DFT results

the gas-phase reaction Co(CO)2(NO)(PH3) → Co(CO)2(NO) + PH3
functional: PBE0-D3(BJ)
remark: this method missed its lab check; the functionals disagree widely
bond-breaking enthalpy at 298 K: 122.3 kJ/mol
entropy change of the reaction at 298 K and 1 bar: 154 J/(mol K)

In-Zn-O in the amorphous phase (In:Zn at. ratio 1:3), 54 Zn atoms, pristine structure from quench run 4
functional: r2SCAN with semicore states
remark: such values missed their lab check; a learned potential made the glass
mean absolute ⁶⁷Zn quadrupolar coupling constant C_Q over all sites: 21.5 MHz
mean absolute value of C_Q (e²qQ/h) for ⁶⁷Zn in the 45 ZnO4 polyhedra: 21.4 MHz
mean absolute value of C_Q (e²qQ/h) for ⁶⁷Zn in the 8 ZnO5 polyhedra: 18.0 MHz

bare C54-TiSi₂(001) slab, tetrakis(dimethylamido)hafnium adsorbed on a full inhibitor layer of (dimethylamino)trimethylsilane (bound by SiMe3(NMe2) → SiC3H9* + C2H6N*; 1.3 per nm²), 1.57 nm² supercell
functional: transition-state theory on rev-vdW-DF2//r2SCAN+rVV10
remark: not checked against measurements; the slab has a lower form; with estimated vibrations
log10[k_des,mol (s⁻¹)] at 150 °C: 12.9

vacant O site in amorphous In–Ga–Zn oxide (In:Ga:Zn = 1:1:4), 156-atom supercell, sample 4
functional: HISS
remark: a learned potential made the glass; not checked against measurements
minimax barrier for long-range diffusion starting at the lowest-energy site, charge state +2: 1.84 eV

OSG (SiCOH) with one methyl group per three Si atoms (modeled as Si₃₀C₁₀O₅₅H₃₀), reaction Si-CH3 + NH3 → Si-NH2 + CH4 of one molecule with one Si-CH3 bond, product configuration for scission of one 1.83 Å bond selected as typical, originally with 3 O and 1 C on the attacked Si and 3 H and 1 Si on the outgoing C, whose other bonds lay at 110°, 111° and 111° to it
functional: r2SCAN+rVV10
remark: the glass is a bond-switching model
distance between the attacked Si and the N of the molecule: 1.69 Å

decomposition of chemisorbed SiI into iodine and silicon adatoms on Mo(110) pre-covered with 16.9 silicon atoms per nm², surface cell area 1.12 nm²
functional: rev-vdW-DF2
remark: this method missed its lab check on clean surfaces' barriers; the barrier may be too high, as the path starts above the reactants' lowest state; the saddle has no imaginary mode on a rigid slab; the clean surface's value is doubtful
E_TS(covered) − E_TS(clean), both relative to the gas phase: 1.57 eV

Cl adsorbed on clean Al(110), coverage 1.1 nm⁻², 0.90 nm² surface cell
functional: r2SCAN+rVV10
Q_Bader (mean) of added Cl bound to 1 Al: -0.85 e
d_Cl-Al (avg.), added Cl bound to 1 Al: 2.147 Å

AlF/Al₃Ti(110) adlayer system with Al termination, surface cell area 1.4 nm²
functional: rev-vdW-DF2
remark: at best metastable in rev-vdW-DF2
work function at a coverage of 10.7 per nm²: 4.46 eV
work function at a coverage of 12.9 per nm²: 5.90 eV

atomic H on the Ru/Si-terminated CsCl-type RuSi(110) surface, the most weakly bound atom of an adsorbed layer of 9.6 H atoms/nm² (7 per cell), with the others left on the surface, most stable site
functional: rev-vdW-DF2
lowest of the three vibrational frequencies of H (host atoms fixed): 261 cm-1
median of the three hydrogen vibration frequencies in the rigid-lattice approximation: 582 cm-1
highest of the three H normal-mode frequencies in a rigid host: 1881 cm-1

N on O's site in amorphous InGaZnO4 of low density (5.24 g/cm³), at an O site originally bonded to Zn at 1.99 Å, Zn at 2.00 Å, In at 2.05 Å, In at 2.16 Å, Fermi level at the conduction band minimum, against ½N2 and ½O2
functional: r2SCAN meta-GGA
remark: a learned potential made the glass; not checked against measurements, and a related check on crystals missed; one site in one model
E^f (q = +1): 5.50 eV
E^f (q = -1): 4.04 eV

Ru (0001), bare, reaction Ru(EtCp)2 → C14H17Ru* + H* (by C-H scission; Ru(EtCp)2 = bis(ethylcyclopentadienyl)ruthenium) at a full inhibitor layer of diethyl disulfide (bound by Et2S2 → 2 C2H5S*; 2.5 per nm²), 1.57 nm² periodic slab, gas held at 10 Pa
functional: transition-state theory on optB88-vdW//r2SCAN+rVV10
remark: not checked against measurements; an unconfirmed saddle; the inhibitors move aside, over an unknown barrier; with estimated vibrations
Arrhenius activation energy of the reaction from the adsorbed state at 250 °C: 0.59 eV
log k (base 10, k in s⁻¹) for the surface reaction from the adsorbed state at 250 °C: 7.1
decadic logarithm of the reverse reaction rate constant, k in s⁻¹, at 250 °C: 10.3
log10 of the reaction probability per surface collision at 250 °C: -5.2

wurtzite ZnO [P63mc], interstitial Ru
functional: DD-RSH-CAM
remark: a lower state may be missing; this method missed its lab check on levels
zero-phonon transition energy for electron capture by the q = +3 defect: 2.01 eV
reorganisation energy λ for electron capture by a centre of charge +3: 0.91 eV
average phonon energy ⟨ħω⟩ for electron trapping at a defect of charge +3: 67 meV
lower-bound Huang-Rhys factor for capture of an electron by the defect with charge +3: 13.4
configuration-coordinate crossing-point barrier for electron capture by the +3 charge state: 0.33 eV
emission peak energy for radiative electron capture in charge state +3: 1.10 eV